Calculated properties

Compound; System; Method; Remark; Result
1H-NbS2 monolayer, free-standing, with one top-side S point vacancy and one Sr atom; adsorption minimum, atom coming from beneath the sheet; rev-vdW-DF2; the same calculation in r2SCAN+rVV10 missed its lab check; height relative to the layer mid-plane (negative below) -3.25 Å
inward diffusion of N at the Al/Ni-terminated NiAl(110) surface; the most weakly bound atom of an adsorbed layer of 5.7 N atoms/nm² (4 per cell), with the others left on the surface, from its most stable site on the surface to that up to 2.15 Å deep; r²SCAN+rVV10 + harmonic transition-state theory on rescaled rev-vdW-DF2 geometries and vibrations; not checked against measurements; "common logarithm of the first-order rate constant (s⁻¹) at 200 °C -1.9; common logarithm of the first-order rate constant (s⁻¹) at 300 °C 0.7; common logarithm of the first-order rate constant (s⁻¹) at 400 °C 2.6"